DFT results

* free-standing fluorite-type CeO₂ (Fm-3m) nanosheet with (100) faces and 6 cation layers, with 2 H2O taken up on each face per 29 Å² cell: PBEsol on r²SCAN+rVV10 geometries (remark: not checked against measurements) energy relative to the bulk cubic (fluorite, Fm-3m) phase and free H2O at 0 K -10.0 meV per cation